MgZr$_{3}$N (space group Pmmm), neutral boron at an interstitial site, cell size N$_{atoms}$ = 30 / r²SCAN / density of states within about 0.4 eV of the Fermi level: 0.509 states/eV per atom
ZnHfN2 (space group R-3m), (11-20) surface, 6.6 Å film / GGA-PBEsol / surface energy: 1.26 J/m2
CdSnZn$_{2}$Te$_{4}$ (space group C2/m) / r²SCAN / volume: 26.5 Å³/atom
NiCu$_{4}$Al$_{2}$ (space group R3m), (11$\bar{2}$0) slab, 4.0 Å slab / r²SCAN / surface energy: 1.69 J/m2
Nb$_{4}$MnRuIr$_{6}$ (space group C2/m) / HSE (remark: doubtful: it includes the strain energy of another functional's geometry) / energy of mixing from Nb2RuIr3 and Nb2MnIr3 in the Cmmm structure: 4.644 meV/atom
Sc$_{2}$VInN (space group P4/mmm), neutral indium vacancy defect, cell size N$_{atoms}$ = 30 / GGA-PBEsol / density of states within about 0.4 eV of the Fermi level: 0.693 states/eV per atom / spin polarisation near the Fermi level: -19.23 % / net spin moment of the cell: 7.56 μB / largest spin moment on one atom: 0.944 μB
Y$_{3}$ScIn$_{4}$, (110) film, roughly 10 Å in thickness, outermost In sites occupied by Ga / GAM / work function: 3.37 eV
Mg$_{2}$Cd$_{2}$S$_{3}$Se (space group Cm), (010) slab, 4.1 Å slab / TASK / electron affinity: 2.21 eV
Ni2Ge3O8 (space group C2/m), (110) surface, 4.9 Å film / CHGNet 0.3.0 (machine-learned potential) / surface energy: 0.86 J/m2
Hf$_{3}$Zr$_{5}$C$_{2}$N$_{2}$ (space group C2) / r²SCAN / density: 8.721 g/cm³ / mean distance to the nearest neighbour: 2.248 Å / lattice constant a: 6.428 Å / lattice constant b: 9.620 Å / lattice constant c: 6.428 Å / β of the conventional cell: 90.48 °
Ba$_{2}$CaPt$_{7}$B$_{2}$ (space group C2/m), neutral platinum vacancy defect (12-fold site), cell size N$_{atoms}$ = 36 / r2SCAN-L / density of states within about 0.4 eV of the Fermi level: 0.269 states/eV per atom
CdInSbSe (space group R3m) / DFT-LDA (remark: doubtful: it includes the strain energy of another functional's geometry) / formation energy: -0.27 eV/atom
MgS$_{2}$C$_{2}$O$_{6}$F$_{6}$ (space group R$\bar{3}$), sheet, 1L / rVV10 / electron affinity: 1.57 eV
Nb3Au (space group P4/mmm), (110) surface, 11.9 Å film / optB88-vdW / computed band gap: 0.00 eV; vs experimental value: bulk Nb3Au (A15, Pm-3n): band gap = 0 eV (a metal, no gap)
Sn$_{2}$Si$_{6}$C$_{7}$Ge (space group R3m), neutral germanium interstitial, cell size N$_{atoms}$ = 48 / r2SCAN+SOC / density of states within about 0.4 eV of the Fermi level: 0.077 states/eV per atom
SrPb$_{3}$Te$_{4}$ (space group Cmmm) / AM05 / computed widest gap near the Fermi level: 1.039 eV / computed gap between filled and empty levels: 1.039 eV
BaAgGa6 (space group P4/mmm), neutral Ba vacancy, 32-atom cell, from the pure elements / GGA-PBEsol / formation energy: 3.32 eV
Hf$_{2}$Fe$_{2}$IrRhAlIn (space group I2$_{1}$2$_{1}$2$_{1}$) / HSE (remark: doubtful) / computed band gap: 0.79 eV
ZrSnS2Se2 (space group Cm), neutral S-on-Sn antisite, 24-atom cell / LAK / computed widest gap near the Fermi level: 0.441 eV / computed gap between filled and empty levels: 0.441 eV
Mg4MnPd5 (space group P4/mmm), (110) surface, 8.5 Å film / HSE (remark: not the ground state; doubtful: it includes the strain energy of another functional's geometry) / surface energy: 1.19 J/m2
CaPd$_{2}$Sb (space group Pnma) / HSEsol / density of states within about 0.4 eV of the Fermi level: 0.236 states/eV per atom
VCr$_{2}$ (space group Cmcm) / OFR2 (remark: doubtful: it includes the strain energy of another functional's geometry) / formation energy: -0.06 eV/atom
Bi$_{2}$Pd (space group Fm$\bar{3}$m) / DFT-LDA / density of states within about 0.4 eV of the Fermi level: 0.369 states/eV per atom
LaTa2Ir2 (space group I4/mmm), neutral Ir-on-Ta antisite, 25-atom cell, from the pure elements / TM (remark: doubtful: it includes the strain energy of another functional's geometry) / formation energy: 0.85 eV
Y$_{5}$NiPb$_{3}$ (space group P6$_{3}$/mcm), neutral lead on the yttrium site (8-fold site), 36-atom supercell, referenced to the pure elements / r²SCAN / formation energy: 1.36 eV
NiCuAl3 (space group P3m1), neutral Cu-on-Ni antisite, 30-atom cell / HSE / density of states within about 0.4 eV of the Fermi level: 0.159 states/eV per atom
InGeTe (space group R$\bar{3}$m), sheet, thickness of 2 layers / r2SCAN+rVV10 (remark: doubtful: the gap is so narrow that the bands may be crossed or inverted) / computed band gap: 0.07 eV
MgLa$_{3}$AlS$_{7}$ (space group P6$_{3}$), chlorine incorporated on the sulfur sublattice (site 3 of 3), 1 out of 14 / optB88-vdW (remark: doubtful) / net spin moment of the cell: 0.035 μB / largest spin moment on one atom: 0.006 μB
WNi$_{3}$Zn$_{2}$ (space group P4/mmm), (101) slab, 5.1 Å slab / r²SCAN / density of states within about 0.2 eV of the Fermi level: 0.732 states/eV per atom
ZrNH (space group F$\bar{4}$3m), (110) slab, 5.3 Å slab / HSE / surface energy: 1.48 J/m2
A15 Nb$_{3}$Sn (space group Pm$\bar{3}$n), magnesium incorporated on the tin sublattice, 1 out of 8 / GGA-PBEsol / density of states within about 0.4 eV of the Fermi level: 1.183 states/eV per atom
BaTiP$_{2}$S$_{8}$ (space group P$\bar{3}$), silicon incorporated on the phosphorus sublattice, 1 out of 6 / GGA-PBEsol / computed widest gap near the Fermi level: 0.811 eV / computed gap between filled and empty levels: 0.000 eV